DFT results

- hexagonal cadmium telluride: GLLB-SC effective mass of electrons 0.08 m_e [measured: CdTe (F-43m): electron mass 0.11 m_e (298 K)]
- VOBr3 [Aem2]: HSE06+D3 calculated lowest direct band-gap energy E_dir 3.366 eV
- La3Pd4Cd4 [No. 71]: HSE cell volume per atom 23.4 Å³/atom
- ordered GeS0.6Te0.4 [No. 71]: LDA (remark: without LO-TO splitting) top zone-centre optical mode 227 1/cm
- Hf2Nb2WC5 [No. 160]: HSE12s cell volume per atom 11.3 Å³/atom
- Nb3CrC2N2 [P3m1], spins ferromagnetic: v2-sregTM electronic density of states near the Fermi level (within about 0.4 eV) 0.422 states/eV per atom, near-EF spin polarization 6.16 %, maximum site-projected spin moment 1.792 Bohr magnetons
- CdPbTe2 [P4/mmm]: PET-OMAD-S (machine-learned potential) ΔEf -0.28 eV atom⁻¹
- Sn6Ge3Si5 [No. 160]: PET-OMAD-S (machine-learned potential) ΔEf 0.12 eV atom⁻¹